Computed values

Compound & Method & Shortest Co–Si bond length between adsorbate and surface [Å] & Shortest adsorbate-surface Co-Co bond length [Å] & Shortest C–Si bond length between adsorbate and surface [Å] & Shortest N–Co bond length between adsorbate and surface [Å] & Intra-adsorbate Co–N bond length [Å] & d$_{max}$(C-N) within the adsorbate [Å] \\
\hline
Co(CH$_{3}$N(CH$_{3}$)CH$_{2}$CHN(CH$_{3}$)CH$_{3}$) adsorbed on Co/Si-terminated CoSi$_{2}$(110) & rev-vdW-DF2 & 2.34 & 2.63 & 1.94 & 2.23 & 2.16 & 1.52 \\